Simulation summary

DFT (PBEsol) predicts that CsRbSnI6 (I-4m2) (remark: doubtful: the cell may not be fully relaxed) has an atomic volume of 42.3 Å3/atom.
PET-OMat-S (machine-learned potential) gives GaCu2AgTe4 (#42) an atomic volume of 28.2 Å3/atom.